DFT results

| Formula | Symmetry | Method | Volume [Å³/atom] |
|---|---|---|---|
| Sr2GaSbS5 | #36 | r2SCAN | 24.2 |